Task: estimate the hybrid DFT (HSE06) result for PbBi6O12 in P-1, #2.
Answer: calculated energy gap 1.42 eV

Task: estimate the r2SCAN+rVV10 result for BaCu2Sb4 in Fddd.
Answer: calculated energy gap 0.00 eV

Q: What does hybrid DFT (HSE06) give for K4Sr28Sn11Bi28 in P23, #195?
A: The calculated energy gap is 0.75 eV.

Q: What does hybrid DFT (HSE06) give for Ba3Al8SnTe16 in C2, #5?
A: The calculated energy gap is 2.36 eV.